First-principles data

Calculations on C14H12O3 (space group P-1) with r²SCAN+rVV10 yield an E_f of -0.21 eV per atom. With r²SCAN+rVV10, we obtain for CsCdInTe3 (space group C2/c) a calculated smallest direct band-gap energy E_g,dir of 1.73 eV and a calculated E_g (with SOC) of 1.48 eV. Measurements on CsCdInTe3 (C2/c) find a band gap of 1.78 eV (direct) and a band gap of 1.78 eV (monoclinic). With r²SCAN+U+rVV10 shifted to the HSE06 gap, we obtain for CaCo2Mn4O12 (space group C2) an optical absorption edge at 1 μm⁻¹ (direct transitions only) of 3.56 eV, a calculated absorption onset relative to the band gap of 0.22 eV, an optical absorption edge at 10 μm⁻¹ (direct transitions only) of 3.85 eV, a 589 nm absorption coefficient due to k-conserving transitions of 0.00 per μm and an ideal solar cell efficiency for a 0.5 μm thick absorber with direct absorption only of 1.0 %. With r²SCAN+rVV10, we obtain for LaGaBi2 (space group P6/mmm) an E_f of -0.69 eV per atom. With r2SCAN, we obtain for CaBiVO5 (space group P-1) a bulk modulus B_0 of 51 GPa. Calculations on Li4PN3 (space group Cc) with r2SCAN yield a principal EFG component V_zz at the P site of 10.5 ×10²¹ V/m² and a (V_xx − V_yy)/V_zz at the P site of 0.15. With r2SCAN, we obtain for Pd8Ga2Sn (space group C2/m) a density of states at the Fermi level of 0.36 per eV per atom. Calculations on K2CeSc2S6 (space group C2/m) with HSE06 yield a calculated smallest direct band-gap energy E_g,dir of 2.58 eV and a calculated E_g (with SOC) of 2.37 eV. With r²SCAN+rVV10, we obtain for RbCeSe4 (space group P4/nbm) a N_v at 300 K of 2.7e+20 cm⁻³, a separation of the two highest valence bands in the VBM spin channel of 0.00 eV and a splitting between the highest spin-up and highest spin-down valence states of 0.51 eV. Calculations on GdBi2O4F (space group P4/mmm) with r2SCAN yield an E above hull of 40 meV atom⁻¹, a cohesive energy of 4.91 eV per atom, a mass density of 8.69 g/cm3 and a SOC-corrected formation energy of -2.194 eV per atom. Calculations on CuC12N4H8Br2 (space group P-1) with r²SCAN+rVV10 yield a Br quadrupolar coupling magnitude of 207 MHz and a highest Br NQR frequency of 103 MHz. Calculations on HgCd3Te4 (space group I-42m) with r²SCAN+rVV10 yield an average electron effective mass of 0.07 m_0. Calculations on Cu2MnSe4 (space group Imma) with r2SCAN (remark: metallic, and in good metals electrons carry most of the heat) yield a Pugh's ductility index (B/G) of 3.28, a longitudinal speed of sound of 3.97 km s⁻¹, a transverse sound velocity of 1.85 km s⁻¹, an average elastic wave velocity v_m of 2.08 km s⁻¹, a Debye temperature of 230 K and a minimum lattice contribution to the thermal conductivity of 0.58 W/mK. Calculations on Ag2BeCl4 (space group I-42m) with r²SCAN+rVV10 shifted to the HSE06 gap yield a refractive index for 589 nm light polarised normal to the c axis of 1.95 and a refractive index along the c axis at 589 nm of 1.89. Calculations on TlCu6S4 (space group I4/mmm) with r2SCAN yield a wavelength of the dip in reflectivity of 450 nm and a reflectance at the dip of 26 %. Calculations on Cu10Sb3 (space group P63/m) with r2SCAN yield a number of electrons in occupied 3d states per Cu atom of 9.8, a mean energy of the filled copper 3d states measured from the Fermi level of -3.41 eV, a number of electrons in occupied 5s states per Sb atom of 1.7, a mean energy of the filled antimony 5s states measured from the Fermi level of -10.27 eV, a number of electrons in occupied 5p states per Sb atom of 4.0 and a mean energy of the filled antimony 5p states measured from the Fermi level of -4.48 eV. Calculations on MgPt2AuO6 (space group Cmmm) with r2SCAN yield a number of electrons in occupied 5d states per Pt atom of 7.8, a mean energy of the filled platinum 5d states measured from the Fermi level of -4.66 eV, a number of electrons in occupied 5d states per Au atom of 8.8, a mean energy of the filled gold 5d states measured from the Fermi level of -5.96 eV, a number of electrons in occupied 2p states per O atom of 5.0 and a mean energy of the filled oxygen 2p states measured from the Fermi level of -5.57 eV. Calculations on SrCoOsO6 (space group P312) with HSE06 yield a calculated VBM–CBM gap of 1.67 eV. Calculations on Ti4Ni3Cu (space group P2) with r2SCAN yield a density of states at the Fermi level of 0.83 per eV per atom. Calculations on LaAlSi2 (space group P-3m1) with r2SCAN yield an Al quadrupolar coupling magnitude of 0.404 MHz and a highest Al NQR frequency of 0.121 MHz. With r²SCAN+rVV10, we obtain for Cs2SrCaBi2 (space group P-4m2) a V/N of 46.8 Å^3/atom. Calculations on C12H19NNiSi (space group P-1) with r²SCAN+rVV10 yield a band-gap shift per unit pressure of 55.6 meV/GPa, a calculated slope of E_g versus the natural logarithm of volume of -0.60 eV, a calculated a_V (lowest direct gap) of -0.46 eV and an incompressibility K of 10.8 GPa. Calculations on FeAsO (space group P2_1/c) with r2SCAN yield a principal EFG component V_zz at the O site of 6.81 ×10²¹ V/m², a (V_xx − V_yy)/V_zz at the O site of 0.38, an O quadrupolar coupling magnitude of 4.22 MHz and a highest O NQR frequency of 1.23 MHz. Calculations on PdGe14Si17 (space group Pm) with r2SCAN yield an E_f of 0.03 eV per atom. With r2SCAN, we obtain for Ba2In2Sn7 (space group C2/m) a DOS at E_F with SOC of 0.37 per eV per atom. With r²SCAN+U, we obtain for TlSr4Fe2O9 (space group Fmm2) a DOS at E_F with SOC of 0.11 per eV per atom. With r²SCAN+rVV10, we obtain for Na2TlBr5 (space group Cmcm) a calculated VBM–CBM gap of 1.06 eV. Calculations on KLi2CeSb2 (space group P-3m1) with r²SCAN+rVV10 shifted to the HSE06 gap yield a refractive index for 589 nm light polarised normal to the c axis of 4.26 and a refractive index along the c axis at 589 nm of 4.27. Calculations on La5Ni2Cu5 (space group C2/m) with r2SCAN yield an energy width ΔE of the hyperbolic window of 0.00 eV and an average imaginary part of the interband relative permittivity (800–2500 nm) of 46. Calculations on Hf2AuAl3 (space group Fmmm) with r2SCAN yield a density of states at the Fermi level of 0.28 per eV per atom. Calculations on Rb2NiI5 (space group I4mm) with HSE06 yield a magnitude of the largest Ni magnetic moment within atomic spheres of 1.32 Bohr magnetons. With HSE06, we obtain for C4H16N2O10 (space group P-1) a calculated VBM–CBM gap of 6.30 eV.